First-principles data

ωB97M-V//ωB97X-D3(BJ) predicts that the BH(OH<sub>2</sub>) + H channel of gas-phase BH<sub>2</sub>(OH<sub>2</sub>) dissociation (remark: not checked against measurements; a structure keeps a stray imaginary mode; the neutral has a lower form) has a bond dissociation energy at 0 K of 3.69 eV. PBE0-D3(BJ)//ωB97X-D3(BJ) predicts that the gas-phase dissociation SiMe(SH) → SiMe + SH (remark: not checked against measurements) has a bond dissociation energy at 0 K of 3.77 eV. B2GP-PLYP-D3(BJ)//ωB97X-D3(BJ) gives cleavage of the Mo(CO)4–PH3 bond in gas-phase Mo(CO)4(PH3) (remark: not checked against measurements) a bond dissociation energy at 0 K of 1.52 eV. ωB97M-V//ωB97X-D3(BJ) gives the gas-phase dissociation WCp(CO)(NO) → W(CO)(NO) + Cp (remark: not checked against measurements; the double hybrid and the other functionals disagree; a ground state's spin is unsure) a bond dissociation energy at 0 K of 5.17 eV. CCSD(T)//ωB97X-D3(BJ) predicts that the gas-phase dissociation ZnH(OMe) → ZnH + OCH3 (remark: not checked against measurements) has a bond dissociation energy at 0 K of 3.88 eV. ωB97M-V//ωB97X-D3(BJ) gives the GeH<sub>2</sub>(CF<sub>3</sub>) + H channel of gas-phase GeH<sub>3</sub>(CF<sub>3</sub>) dissociation (remark: not checked against measurements) a bond dissociation energy at 0 K of 3.59 eV. r2SCAN-D4//ωB97X-D3(BJ) predicts that the gas-phase dissociation AlMe(dmae) → AlMe + dmae (dmae: 2-dimethylaminoethoxo) (remark: not checked against measurements) has a bond dissociation energy at 0 K of 4.01 eV. r2SCAN-D4//ωB97X-D3(BJ) gives the gas-phase dissociation MoCl2(CO) → MoCl(CO) + Cl (remark: not checked against measurements; a ground state's spin is unsure) a bond dissociation energy at 0 K of 3.60 eV. ωB97M-V//ωB97X-D3(BJ) predicts that the gas-phase dissociation GeH3(SiMe3) → GeH2(SiMe3) + H (remark: not checked against measurements) has a bond dissociation energy at 0 K of 3.42 eV. ωB97M-V//ωB97X-D3(BJ) predicts that the gas-phase dissociation NiCl2(cod) → NiCl2 + cod (cod: 1,5-cyclooctadiene) (remark: not checked against measurements) has a bond dissociation energy at 0 K of 1.26 eV. PBE0-D3(BJ)//ωB97X-D3(BJ) predicts that the gas-phase dissociation GaH2 → GaH + H (remark: not checked against measurements) has a bond dissociation energy at 0 K of 1.68 eV. CCSD(T)//ωB97X-D3(BJ) gives the unimolecular gas-phase decomposition of Rh(SiH<sub>3</sub>)(CO)<sub>2</sub> to Rh(CO)<sub>2</sub> + SiH<sub>3</sub> (remark: not checked against measurements) a bond dissociation energy at 0 K of 3.01 eV.